Calculated properties

In3GaTe4I4 (P1)
functional: rVV10
mean atomic volume: 38.5 Å³/atom

V6Mo3Al2Zn (Immm)
functional: r²SCAN
mean atomic volume: 14.1 Å³/atom

3C-AlN, under uniaxial strain of +1.5% in the [001] direction
functional: MS-B86bl
strain energy: 1.360 meV atom⁻¹
stress along the uniaxial loading direction (positive for tension): 2.928 GPa

Ta2NbSi (Ama2), ε_biax = -0.5% in the (010) plane
functional: r²SCAN+rVV10
mean atomic volume: 16.4 Å³/atom

Nb7Ir (I4/mmm)
functional: HSE06
calculated E_gap: 0.00 eV

Si-III, ε_biax = -3% in the (001) plane
functional: spline MEAM (force field)
strain energy: 26.20 meV atom⁻¹
mean in-plane stress σ∥ (positive = tensile): -7.769 GPa

TaSi5Mo2Ru4 (I4/mmm)
functional: HSE06
enthalpy of formation: -0.54 eV per atom

Zn4SSeTe2 (R3m)
functional: PET-OMat-S (machine-learned potential)
GH: 24.43 GPa
Young's modulus (Voigt–Reuss–Hill average): 62.99 GPa
elastic tensor component C11: 86.73 GPa
elastic tensor component C12: 32.85 GPa
elastic tensor component C13: 27.59 GPa
elastic tensor component C33: 98.63 GPa